| formula | space group | system | functional | remark | result |
|---|---|---|---|---|---|
| PtO2 | P63mc | sheet, 1 layer | PET-OMat-S+D3(BJ) (machine-learned potential) | - | cleaving energy 0.45 J/m^2 |
| Li-Al compound Li5Al4 | No. 12 | Zn on the Al site (Zn_Al) (next to 3 Al and 11 Li), 1 of 32 replaced | r2SCAN | - | a-axis length 7.707 Å; unit-cell parameter b 4.442 Å; lattice parameter c 8.382 Å; mean distance between the dopant and its 14 nearest neighbours 2.897 Å; relative change in volume per atom -0.421 % |
| WMoSi4 | C2/m | (100) surface, 7.8 Å film | PBEsol | - | average nearest-neighbor distance 2.536 Å; geometric slab thickness excluding atomic radii 6.316 Å; minimum nearest-neighbour distance 2.526 Å |
| ordered Ga0.2Al0.8P(100) surface | No. 82 | 13.0 Å thick layer | PBE | - | ionisation energy 5.54 eV |
| Cs2SnF6 | P-3m1 | (11-20) surface, 9.4 Å film | PBEsol | - | specific surface energy 0.27 J/m^2 |
| iron | No. 139 | neutral interstitial Fe (Fe_i), 32-atom supercell | PBE | doubtful | density of states within about 0.4 eV of the Fermi energy 1.269 states/eV per atom; spin polarization near EF -0.78 %; net spin magnetic moment per cell 3.739 μ_B; largest single-site spin moment (m_max) 1.983 μ_B |
| alpha-tin | - | As substitutional (As_Sn), 1 of 32 replaced | LAK | doubtful: it includes the strain energy of another functional's geometry | substitution energy 0.35 eV |
| ordered Sn0.25Ge0.25Si0.5C | No. 6 | neutral antisite Ge on the Sn sublattice (Ge_Sn), 32-atom supercell | PBEsol | - | average outward relaxation of the first-neighbor shell around the defect -0.121 Å; maximum host-atom displacement Δr_max 0.126 Å |
| SnGeSe2 | R3m | (11-20) surface, 8.2 Å film | optB88-vdW | - | ionisation energy 5.05 eV |
| monoclinic tantalum trisulfide | - | Se on the S site (Se_S) (site 6 of 9), 1 of 36 replaced | PBE+D3(BJ) | - | density of states within about 0.4 eV of the Fermi energy 0.124 states/eV per atom |
| CdHfO3 | Cm | neutral Hf vacancy (7-fold site), 30-atom cell, from the pure elements | r²SCAN+D3(BJ) | doubtful: it includes the strain energy of another functional's geometry | E_f 14.30 eV |
| stishovite (silica) | - | P on the O site (P_O), (001)-oriented, in-plane biaxial strain of -3.6%, 1 of 16 sites doped | LDA | - | net spin magnetic moment per cell 1 μ_B; largest single-site spin moment (m_max) 0.322 μ_B |